monoclinic In4YLa3S12 [Pm, #6]
functional: DFT-HSE06
calculated band-gap energy: 2.44 eV

Cr3Si-type RhNb3
functional: HSE12+SOC
calculated band-gap energy: 0.00 eV
experimental value: band gap = 0 eV (A15, a metal, no gap)

hexagonal magnesium cyanamide [P6_3/mmc, #194], strained +2.25% in shear between [1-100] and [0001]
functional: HISS
calculated band-gap energy: 5.64 eV

FeRu3Ga12 [Amm2], +2.4% biaxial strain in the (001) plane
functional: GW (G0W0@r2SCAN)
calculated band-gap energy: 0.49 eV

hexagonal RhLaAs [P6_3/mmc, #194]
functional: DFT-HSE06
calculated band-gap energy: 0.00 eV

Mg2Zn3SSe4 [R3m]
functional: DFT-r2SCAN
calculated band-gap energy: 2.26 eV

wurtzite zinc sulfide [P6_3mc, #186]
functional: DFT-HSE06
calculated band-gap energy: 3.46 eV
experimental value: band gap = 3.91 eV (2H, 2 K, gap at Gamma)

tetragonal NbSiBi [P4/nmm, #129]
functional: DFT-HSE06
calculated band-gap energy: 0.00 eV

orthorhombic PbClI [Pnma, #62]
functional: DFT-HSE06
calculated band-gap energy: 3.57 eV

orthorhombic Zn2MgS2Te [Imm2, #44], uniaxial [100] strain of -2.4%, laterally clamped
functional: PBEsol+D3
calculated band-gap energy: 1.07 eV

CaMgTe2 [Cmcm]
functional: DFT-HSE06
calculated band-gap energy: 2.42 eV

monoclinic sodium lanthanum titanate [C2/m, #12]
functional: DFT-PBEsol
calculated band-gap energy: 3.60 eV